First-principles data

AlRh (Pm-3m, #221) by RPBE => cell length a 3.019 Å; vs measured: a = 2.99 Å (CsCl type)
H2(ads) → 2 H(ads) on Rh(111) covered with 9.9 CO nm⁻², 1.01 nm² of surface per periodic cell by RPBE//rev-vdW-DF2 (remark: the reactant is unbound in this method, so this means little) => intrinsic activation energy of the surface step, from the adsorbed reactant 0.11 eV
MgO (Fm-3m), slip by 1/2[1-10] on (110) by HSE06 on r2SCAN geometries (remark: not checked against measurements) => unstable stacking fault energy γ_usf with relaxation only normal to the slip plane 1062 mJ/m²
Si(001)-(2×1):Cl surface with SB steps of the rebonded type, bare only at the reaction site, reaction Cl* + H* → HCl(g) (recombinative desorption) at two neighbouring rebonded atoms at a step's foot (Ge-Cl and Ge-H), cell cross-section 4.73 nm² parallel to the surface by transition-state theory on HSE06-D3(BJ)//r2SCAN+rVV10 (remark: r2SCAN+rVV10 missed its lab check on barriers; a state with two lone dangling bonds may have a lower, spin-polarized form; the products lie above the transition state; the saddle may be that of another motion) => log10 k (k in s⁻¹) at 400 °C 0.2, log10 k (k in s⁻¹) at 600 °C 3.5, log10 k (k in s⁻¹) at 800 °C 5.5, log10 k (k in s⁻¹) at 1000 °C 6.9